[optB88-vdW//rev-vdW-DF2] CH3NH2* → CH3NH* + H* on the Si-terminated (10-11) surface of hexagonal MoSi2 (remark: not checked against measurements): ΔE_rxn (species adsorbed separately) = -0.59 eV
[ωB97X-D3(BJ)] gaseous MgFCl⁺, doublet, cation of: chlorofluoromagnesium: net atomic charge of magnesium in the Hirshfeld scheme = 1.03 e, net atomic charge of fluorine in the Hirshfeld scheme = -0.39 e, net atomic charge of chlorine in the Hirshfeld scheme = 0.36 e, spin population (Hirshfeld) of the magnesium atom = 0.02, spin population (Hirshfeld) of the fluorine atom = 0.00, spin population (Hirshfeld) of the chlorine atom = 0.98
[r2SCAN] corundum (Al2O3), vacancy on the O sublattice (VO), charge -2 (remark: such values missed their lab check): initial-state O 1s core-level shift ΔEB with respect to the perfect crystal for the atom at 2.8 Å from the defect centre = -1.05 eV, O 1s BE shift vs. the defect-free crystal in the initial-state approximation (single atom 2.9 Å from the defect centre, 3rd highest in value of 3 environments at this distance) = -1.98 eV, O 1s BE shift vs. defect-free bulk in the initial-state approximation (single atom 2.9 Å from the defect centre, 2nd highest in value of 3 environments at this distance) = -0.84 eV, initial-state O 1s BE shift vs. pristine bulk (one atom at 2.9 Å from the defect center, highest-valued of 3 distinct environments there) = -0.71 eV, initial-state O 1s core-level shift ΔEB with respect to the perfect crystal for the atom at 3.0 Å from the defect centre = -1.18 eV, initial-state O 1s core-level shift ΔEB with respect to the perfect crystal for the atom at 3.1 Å from the defect centre = -1.08 eV
[r2SCAN ΔSCF on r2SCAN+rVV10 geometries] amorphous InGaZnO4 with 6.9 OH per nm², surface Ga atom (bonded to 3 O, and to F of the adsorbate; 1.2 Å below the adsorbate-free surface's top heavy atom) beside reacted HF (split into F (on Ga) and H (on O)), coverage 0.86 per nm² (remark: its lab check passed, but had no case like this; one small patch, and a learned potential made the glass; the surface is metastable, as it has a lower form; its calibration, in a metal, may not carry over; other products may be lower): Ga 2p3/2 BE (vs. E_vac of the adsorbate-free surface, one-point calibration to experiment) = 1122.36 eV
[HSE06 ΔSCF on r2SCAN geometries] ordered Hf0.5Zr0.5O2 in Pc, N substitutional on O (NO), polar orthorhombic phase, Hf and Zr in alternate (001) planes, charge -1, on the O site with 2 Hf at 2.12 to 2.24 Å and 2 Zr at 2.15 to 2.26 Å, atom: Zr with 6 O at 2.08 to 2.29 Å and 1 N at 2.10 Å, 2.1 Å from the defect (remark: such values missed their lab check, which had only other elements): binding-energy shift of the Zr 3d photoemission peak from its position in the defect-free material = -0.75 eV
[r2SCAN ΔSCF on r2SCAN+rVV10 geometries] hydroxylated monoclinic HfO2 (-111) facet with 2.3 terminal OH and 2.3 μ-OH groups per nm², Cl atom (bonded to Ta; Cl-Ta 2.33 Å) of intact adsorbed TaCl5, coverage 0.76 per nm² (remark: its lab check passed, but had no case like this; a bond of the surface opens): Cl 2p3/2 BE (vs. E_vac of the adsorbate-free surface, one-point calibration to experiment) = 203.63 eV
[r2SCAN+rVV10] 180° DW parallel to (10-10) in R3c LiTaO3, the X wall, at -1% biaxial strain across the polar axis (remark: not checked against measurements; the cell's two walls differ): γDW = 101.8 mJ/m², Peierls barrier of the domain wall per unit area = 19.0 mJ/m², electric field at which the barrier to whole-wall motion vanishes at 0 K = 3.8 MV/cm
[rev-vdW-DF2] the reaction CH3CH* + O* → CH3C* + OH* on Ru(10-11): C-H bond length in the transition state (breaking bond) = 1.38 Å, H-O separation at the saddle point for the nascent bond = 1.42 Å, modulus of the imaginary harmonic frequency of the transition structure on a rigid slab = 1296 cm^-1, Q_ads^TS (Bader, net) = -1.05 e, zero-point vibrational energy correction to the forward reaction barrier = -0.14 eV